Calculations on AlN(10-10), with one NH2 on each top Al and one H on each top N, after replacing 4.3 NH2 per nm² by F (0.93 nm² cell) with r²SCAN+rVV10 yield a change in vacuum level on surface modification, aligned to the potential in the slab interior of 1.40 eV.
Calculations on the etch step (*Si)2(*SiH)SiF + HF(g) + NH3(g) → (*Si)2SiF2 + *SiH2 + NH3(g) (HF breaking the Si-Si dimer bond, with NH3 as the proton's relay) on Si(100) 2×1 with both atoms of every dimer bearing one H (surface area of 1.18 nm² per cell) with ωB97M-V//r²SCAN+rVV10 (remark: not checked against measurements) yield an E<sub>coads</sub> of both molecules before reaction (negative if bound) of -0.93 eV, a reaction energy from the separated reactants to the separated products of -1.64 eV, a final-state energy before desorption, relative to the separated reactants of -1.86 eV and a product desorption energy of 0.22 eV.
Calculations on an O atom (neighbours Zn at 1.91 Å (which has 4 O), Zn at 1.98 Å (3 O), In at 2.11 Å (6 O)) in amorphous In-Ga-Zn-O (In:Ga:Zn = 2:2:1) (defect-free, melt-quenched sample 3) with r²SCAN ΔSCF (remark: not checked against measurements; a learned potential made the glass) yield an O 1s BE shift vs. mean O BE of the defect-free film of -0.69 eV.
Calculations on a shorted capacitor of wurtzite AlN (0001) between Co(0001) electrodes (8 cation planes thick, hcp Co strained to fit the film, abrupt single-domain model, planes counted from the interface that the polarization points away from) with r²SCAN+rVV10 (remark: not checked against measurements; an electrode reconstructed) yield a Fermi-level density of states of cation layer 1 of 0.0074 per eV per cation, a Fermi-level density of states of cation layer 2 of 0.00073 per eV per cation, a Fermi-level density of states of cation layer 3 of 7.3e-05 per eV per cation, a Fermi-level density of states of cation layer 4 of 1.2e-05 per eV per cation, a Fermi-level density of states of cation layer 5 of 5.2e-05 per eV per cation and a Fermi-level density of states of cation layer 6 of 0.00041 per eV per cation.
Calculations on Fe at the B position (FeB) in h-BN with r²SCAN+rVV10 with HSE06 band edges (remark: this method missed its lab check) yield a minimum stable charge q<sub>min</sub> of -2 e.
With LAK on r²SCAN geometries, we obtain for an O atom (bonded to 3 In and 1 Ga at 1.94 to 2.27 Å) in indium gallium oxide (amorphous, 1 In per 2 Ga) (defect-free, melt-quenched sample 2) (remark: such values missed their lab check; a learned potential made the glass) a ¹⁷O QCC (C_Q) of -2.13 MHz.
Calculations on OH-terminated a-SiO<sub>2</sub> with 4.1 HCl/nm² adsorbed (rearranged structure) (surface area of 1.45 nm² per cell) with r²SCAN+rVV10 (remark: a rebuilt layer, which a real surface needn't reach; one patch of a glass that a learned potential made) yield a mean net atomic charge (Bader) before modification, surface Si that gains 1 added Cl neighbours of 3.35 e, a mean Bader charge of surface Si bonded to 1 added Cl, after modification of 3.29 e, an average backbond length to O before the modification for surface Si bound to 1 of the added Cl (intact backbonds only) of 1.655 angstrom and an average length of the unbroken Si–O back bonds after surface modification, for surface Si atoms with 1 added Cl attached of 1.600 angstrom.
Calculations on hcp Ru asymmetric 70° GB (10 -6 -4 1)/(8 -6 -2 -9) with interstitial F (site 1 of 79, sorted from most to least stable with an ML potential, 0.99 solute atoms nm⁻²) with r2SCAN meta-GGA (remark: not checked against measurements; the solute changed the boundary's structure) yield a segregation energy E<sub>seg</sub>, referenced to the lowest-energy site in bulk Ru (negative means segregation is favorable) of -2.70 eV.
With PBE0-D3(BJ)//ωB97X-D3(BJ), we obtain for gaseous Me2SO2 (name: dimethyl sulfone) (remark: not checked against measurements; the ion is at best metastable; a dipole-bound anion wouldn't show in this basis) an AEA (anion consists of loosely bound fragments) of -0.50 eV.
Calculations on the gas-phase dissociative ionization e⁻ + GeClBr3 → GeClBr2 + Br⁺ + 2 e⁻ with r²SCAN-D4//ωB97X-D3(BJ) (remark: not checked against measurements) yield a thermodynamic threshold (T = 0 K) of 14.84 eV.
Calculations on gaseous RhH(EtCp)(SiH3) with ωB97X-D3(BJ) yield an electric dipole moment of 1.60 D.
Calculations on a surface Hf atom (bonded to 6 O and N; 1.6 Å below the surface's top heavy atom; one of 4 alike) of aminated m-HfO<sub>2</sub>(001) with 3.8 bridging NH<sub>2</sub>/nm² and 3.8 bridging OH/nm² with HSE06 ΔSCF on r²SCAN+rVV10 geometries (remark: its lab check passed, but had no case like this; the surface is metastable, as it has a lower form; its calibration, in a metal, may not carry over; less sure for a transition metal in a compound) yield a Hf 4f7/2 BE (vs. E<sub>vac</sub>, one-point calibration to experiment) of 20.78 eV.
Calculations on the reaction O-H* + MoOF4 → O-MoOF3* + HF on β-Si<sub>3</sub>N<sub>4</sub>(0001) with 6.0 × 10¹⁴ cm⁻² OH and 6.0 × 10¹⁴ cm⁻² NH (A = 1.50 nm², P = 10 Pa) with transition-state theory on HSE06-D3(BJ)//r²SCAN+rVV10 (remark: r2SCAN+rVV10 missed its lab check on sticking probabilities; from a constrained structure, not a true saddle; includes a surface proton's move; the slab has a lower form; with estimated vibrations) yield a log10 of the net turnover frequency in s⁻¹ at 150 °C, neglecting competing reactions of -2.0, a log10 of the net turnover frequency in s⁻¹ at 250 °C, neglecting competing reactions of -1.5, a log10 of the net turnover frequency in s⁻¹ at 350 °C, neglecting competing reactions of -1.2 and a log10 of the net turnover frequency in s⁻¹ at 450 °C, neglecting competing reactions of -1.0.
Calculations on gaseous AlMe3(PH3)⁺ (doublet, cation of: trimethyl(phosphine)aluminium) with ωB97X-D3(BJ) yield a widest C–Al–P angle of 107 °.
Calculations on the gas-phase ion-pair formation e⁻ + TaCl4(acac) → TaCl4⁺ + acac⁻ + e⁻ (acac: acetylacetonato) with r²SCAN-D4//ωB97X-D3(BJ) (remark: not checked against measurements) yield a thermodynamic threshold (T = 0 K) of 8.71 eV.
Calculations on 3L-MoSe<sub>2</sub> with AbA/BaB/AbA stacking order (bottom-up stacking notation, uppercase anions) with r²SCAN+rVV10 (remark: not checked against measurements) yield an interlayer binding energy per unit area per interface of 21.98 meV Å⁻², an electrostatic potential jump from the vacuum below to the vacuum above of 0.0 mV and a P_2D (out of plane, positive upward) of 0.000 pC/m.